PBEsol ΔSCF on r2SCAN+rVV10 geometries gives a surface Hf atom (bonded to 4 O and 4 F; 2.4 Å below the adsorbate-free surface's top heavy atom; one of 3 alike) beside intact adsorbed Ta(NMe2)5 on fluorinated m-HfO2(-111) slab with 18.3 F atoms per nm² of surface (coverage 0.76 per nm²) (remark: its lab check passed, but had no case like this; the surface is metastable, as it has a lower form; its calibration, in a metal, may not carry over; a bond of the surface opens; less sure, as electrons probably drifted into a level that the hole pulls down; less sure for a transition metal in a compound) a Hf 4f7/2 BE (vs. E_vac of the adsorbate-free surface, one-point calibration to experiment) of 23.99 eV.